crystal  system  functional  shortest bond length F-Ti [Å]  longest bond length F-Ti [Å]
fluorinated anatase TiO2(101), with 5.2 terminal F and 5.2 bridging F per nm²  surface F atom (bonded to 2 Ti; 1.1 Å below the surface's top heavy atom; one of 6 alike)  r2SCAN+rVV10  1.98  1.99